We ran PBEsol ΔSCF on r2SCAN geometries on Zr-site Hf in monoclinic zirconium oxide (charge 0, atom: O with 2 Zr at 2.05 to 2.16 Å and 1 Hf at 2.06 Å, 2.1 Å from the defect) (remark: such values missed their lab check) and found that its O 1s core-level shift relative to the same site in the perfect crystal is 0.01 eV and its O 1s core-level shift with respect to the site-averaged pristine bulk value is -0.21 eV.